Computed values

| crystal | symmetry | theory | mixing enthalpy with respect to C2/c YNbSe₄ and C2/c YTaSe₄ [meV/atom] |
|---|---|---|---|
| ordered YTa₀.₅Nb₀.₅Se₄ | C2 | r2SCAN | -0.141 |